Computed values

Calculations on the band of the Hf-O stretch of OH bonded to Hf (mixed with the Zr-O stretch of O bonded to Hf and Zr; one mode per cell) at the reacting site after the step Hf-O-H* + ZrCl4 → Hf-O-ZrCl3* + HCl (earlier: HfCl4 binds at O-H and loses Cl as HCl, then H2O replaces the grafted group's Cl with OH, releasing HCl (three times)) on hydroxylated α-cristobalite SiO₂(101) (single silanols, 4.9 OH/nm²) (in-plane cell area of 1.6 nm²) with rev-vdW-DF2 (remark: the product may have lower forms) yield a mean length of the bonds involved in the stretch of 1.970 Å.